DFT results

DFT (r2SCAN) gives ZrN [Fm-3m] (under (111)[11-2] shear, all other stress components relaxed) (remark: past the first instability in r2SCAN) a length of the most stretched Zr–N bond at 49% shear strain of 2.744 angstrom and a length of the most stretched Zr–N bond at 52.5% shear strain of 2.796 angstrom.